DFT results

We ran r2SCAN+rVV10 on Be₁₈Zr₁₉Te₁₈ (space group Pmm2) and found that its E_form is -0.72 eV atom⁻¹.
We ran r2SCAN+rVV10 on Hf7Se12S2 (space group P-3) and found that its E_form is -1.53 eV atom⁻¹.
When LaSn (space group Cmcm) is calculated with r2SCAN, the E_form is -0.92 eV atom⁻¹.
When sinhalite (MgAlBO₄) is calculated with r2SCAN+rVV10, the E_form is -3.08 eV atom⁻¹.
When CsOs8Si6As2 (space group P4/mmm) is calculated with r2SCAN, the E_form is -0.27 eV atom⁻¹.
When Ge₂As₂S₆ClF (space group P-1) is calculated with HSE06+D3, the E_form is -0.54 eV atom⁻¹.
When Nb₃₂Ge₁₅B (space group Cm) is calculated with PBEsol, the E_form is -0.48 eV atom⁻¹.
We ran HSE06+D3 on Cu₂AuPS₄ (space group I-42m) and found that its E_form is -0.26 eV atom⁻¹.